[r²SCAN molecular dynamics] β-Si3N4(0001) with 6.0 NH2 and 6.0 NH per nm², then modified (added HCl: 0.7 per nm²), recoil ejection of Cl from the surface, kick along the outward normal to the Cl atom, which has no covalent bonds to the surface and is outermost, 1.50 nm² cell at 0 K (remark: not checked against measurements): est. post-escape outward K.E. of Cl (recoil energy 5.736 eV) = 0.06 eV, est. post-escape outward K.E. of Cl (recoil energy 6.052 eV) = 0.37 eV, est. post-escape outward K.E. of Cl (recoil energy 7.943 eV) = 2.22 eV
[r²SCAN molecular dynamics] Si0.5Ge0.5(100)-(2×1), with one Cl on each dimer atom, recoil ejection of Cl from the surface, kick 25° from the outward normal at a random open azimuth to the Cl atom, which has 1 Cl-Ge bond to the surface and is outermost, 1.22 nm² cell at 0 K (remark: not checked against measurements): est. post-escape outward K.E. of Cl (recoil energy 4.577 eV) = 0.09 eV, est. post-escape outward K.E. of Cl (recoil energy 4.916 eV) = 0.37 eV, est. post-escape outward K.E. of Cl (recoil energy 5.821 eV) = 1.12 eV